With HSE06, we obtain for PdSrSb (P6₃/mmc, #194) (remark: doubtful: it includes the strain energy of another functional's geometry) a ΔEf of -1.1 eV per atom.